According to DFT-r2SCAN, the (100) surface of tetragonal TiZr3Pb4O12 (space group I4mm) (terminated by a half layer of Pb4O4, with Zr3TiO8 beneath) has an isotropic surface stress f (tensile positive) of 1.2 N/m. According to DFT-r2SCAN, the (311) surface of cubic Ir2Ho (space group Fd-3m) (terminated by a half layer of Ir, with Ho beneath) has an isotropic surface stress f (tensile positive) of 2.8 N/m. At the DFT-r2SCAN level, the (101) surface of tetragonal Ag2BaGe2 (space group I4/mmm) (terminated by a half layer of Ba, with Ag beneath) shows an isotropic surface stress f (tensile positive) of 0.9 N/m. At the r2SCAN+rVV10 level, the (11-20) surface of rhombohedral ordered Cd0.5Zn0.5Te (space group R3m) (CdZnTe2-terminated, with CdZnTe2 beneath) shows an isotropic surface stress f (tensile positive) of 0.4 N/m. According to DFT-r2SCAN, the (111) surface of B2 RuSi (terminated by a half layer of Si, with Ru beneath) has an isotropic surface stress f (tensile positive) of 2.2 N/m. According to DFT-r2SCAN, the (111) surface of triclinic RuP4 (P-terminated, with P and Ru beneath) has an isotropic surface stress f (tensile positive) of 0.4 N/m. According to DFT-r2SCAN, the (001) surface of orthorhombic Cd2GeP4 (space group Pnma) (terminated by 2 P, with 2 Cd beneath) has an isotropic surface stress f (tensile positive) of 0.2 N/m. According to DFT-r2SCAN, the (010) surface of monoclinic MoTi2C2 (space group C2/m) (MoTi2C2-terminated, with MoTi2C2 beneath) has an isotropic surface stress f (tensile positive) of 2.0 N/m. According to r2SCAN+rVV10, the (111) surface of monoclinic AuCsCl4 (space group C2/c) (Cl-terminated, with Cl, Cl, Cl and Cs beneath) has an isotropic surface stress f (tensile positive) of 0.2 N/m. According to DFT-r2SCAN, the (101) surface of tetragonal ZnPt5As (space group P4/mmm) (terminated by a half layer of Pt, with Pt and Pt beneath) has an isotropic surface stress f (tensile positive) of 0.6 N/m. According to DFT-r2SCAN, the (111) surface of cubic Rh3TmC (space group Pm-3m) (terminated by a half layer of C, with TmRh3 beneath) has an isotropic surface stress f (tensile positive) of 1.9 N/m. At the DFT-r2SCAN level, the (10-10) surface of trigonal Al2ZnPt2 (space group P-3m1) (terminated by a half layer of Zn, with PtAl beneath) shows an isotropic surface stress f (tensile positive) of 0.7 N/m. According to DFT-r2SCAN, the (100) surface of LaB6 (space group Pm-3m) (ending in half a plane of La over B) has an isotropic surface stress f (tensile positive) of 1.0 N/m. According to r2SCAN+rVV10, the (11-1) surface of triclinic C30H26Cu3N4O10 (space group P-1) (terminated by H (out of C2H2), with COH3 (out of C2O3H4), H, CO2H (out of C2O3H4), 2 C, O, CuH, H, C2H (out of C2H2) and C3NH beneath) has an isotropic surface stress f (tensile positive) of 0.1 N/m. According to DFT-r2SCAN, the (010) surface of Y3MgAgAu2Ga2 (space group Amm2) (ending in half a plane of YMgAg over Ga) has an isotropic surface stress f (tensile positive) of 1.2 N/m. According to DFT-r2SCAN, the (001) surface of Ruddlesden-Popper Zn2K3F7 (F-terminated, with K beneath) has an isotropic surface stress f (tensile positive) of 0.3 N/m. According to DFT-r2SCAN, the (100) surface of tetragonal PdSrGe2Si (space group I4mm) (PdSrGe2Si-terminated, with PdSrGe2Si beneath) has an isotropic surface stress f (tensile positive) of 1.2 N/m. According to DFT-r2SCAN, the (001) surface of monoclinic V2P5O16 (space group P2/c) (O-terminated, with PO beneath) has an isotropic surface stress f (tensile positive) of 0.8 N/m. According to DFT-r2SCAN, the (001) surface of tetragonal Ga6NiCa (space group P4/mmm) (terminated by a half layer of Ca, with Ga beneath) has an isotropic surface stress f (tensile positive) of 2.3 N/m. According to DFT-r2SCAN, the (10-11) surface of hexagonal Ni5Pr (space group P6/mmm) (terminated by a half layer of Ni, with Ni and PrNi2 beneath) has an isotropic surface stress f (tensile positive) of 1.2 N/m. According to r2SCAN+rVV10, the (100) surface of cubic BiAuCa (space group F-43m) (terminated by a half layer of Au, with CaBi beneath) has an isotropic surface stress f (tensile positive) of -0.3 N/m. At the r2SCAN+rVV10 level, the (103) surface of orthorhombic Sr3Se2S (space group Immm) (Sr3Se2S-terminated, with Sr3Se2S beneath) shows an isotropic surface stress f (tensile positive) of 0.8 N/m. According to DFT-r2SCAN, the (10-11) surface of rhombohedral AlIr3Y2 (space group R-3m) (terminated by a half layer of Ir, with Y beneath) has an isotropic surface stress f (tensile positive) of 2.7 N/m. At the DFT-r2SCAN level, the (001) surface of monoclinic Y6S5 (space group C2/m) (terminated by a half layer of S, with 3 Y beneath) shows an isotropic surface stress f (tensile positive) of 1.0 N/m.